Calculated properties

formula  space group  case  method  remark  result
Al on Ta's site in amorphous TaC  -  mean over sites  RPBE on r2SCAN geometries  not checked against measurements; a learned potential made the glass  ΔE_sub, reference: bulk Al, bulk Ta 1.71 eV
ligand substitution [Ni(CH₂N₅)(H₂O)₅]⁺ + CH₂N₅⁻ → [Ni(CH₂N₅)₂(H₂O)₄] + H₂O in aqueous solution  -  ligand, in any protonation state: 5-aminotetrazolate  PBE0-D3(BJ)/SMD//B3LYP-D4 with no outer waters  the same calculation in ωB97M-V/SMD missed its lab check; the method's mean absolute error on like measurements is 8.8 log units  common logarithm of the equilibrium binding constant at 25 °C 6.6
WF₆ on chlorinated m-HfO₂(-111) with 2.3 on-top and 6.9 bridge-bonded Cl per nm²  -  adsorbed without dissociation, 0.76/nm²  r2SCAN+rVV10  not checked against measurements  adsorption energy, defined as E(adsorbate/surface) − E(surface) − E(free adsorbate) -0.32 eV
homogeneous gas reaction in which W(CO)₅ oxidatively adds NH₃ to afford WH(NH₂)(CO)₅  -  -  CCSD(T)//ωB97X-D3(BJ)  the same calculation in ωB97M-V missed its lab check on transition metals' reaction enthalpies  ΔH_rxn at 298 K -2.8 kJ mol⁻¹
cleavage of chain-like *C6 into 2 *CCC on the Si-terminated (111) facet of CoSi₂  -  chain-C6: a chain of bare carbon atoms  optB88-vdW//rev-vdW-DF2  not checked against measurements; the surface itself rearranges  ΔrE for separately adsorbed species 1.23 eV
amorphous SiO2 with 4.1 OH per nm²  -  reaction [C5H8O2]H* + RuO4 → [C5H8O2]ORuO2(OH)* at a full inhibitor layer of pivalic acid (bound by tBuCOOH + OH* → C5H9O2* + H2O; 2.8 per nm²), less one molecule per cell,, 1.45 nm² cell, gas at 10 Pa  transition-state theory on optB88-vdW//r2SCAN+rVV10  not checked against measurements; one patch of a glass that a learned potential made; the slab has a lower form; with estimated vibrations  log10 of the net rate per site in s⁻¹ at 150 °C, ignoring competing reactions -7.9; log10 of the net rate per site in s⁻¹ at 250 °C, ignoring competing reactions -6.3; log10 of the net rate per site in s⁻¹ at 350 °C, ignoring competing reactions -5.1
diamond cubic Si  Fd-3m  Pt on Si's site next to Sn on Si's site, net spin 1 μB at charge +1 and 0 μB at charge 0  r2SCAN + one-dimensional multiphonon theory with HSE06 coupling  the spin is unsure; from an extrapolated curve; such values missed their lab check badly, and real capture can be far faster  direct nonradiative multiphonon hole capture cross section at room temperature, initial charge state 0 2.7e-14 cm²
gas-phase reaction OsO2 → OsO + O  -  -  PBE0-D3(BJ)  -  d(Os-O) to the leaving ligand in the reactant 1.676 angstrom; Σ(Wiberg-Mayer bond orders) to the leaving ligand 1.75; relaxed bond force constant k_relaxed for the bond that dissociates 921 N/m; Q_Bader(L), L = leaving ligand, reactant geometry -0.76 e; non-ZPE-corrected dissociation energy to fragments in their unrelaxed geometries 616 kJ mol⁻¹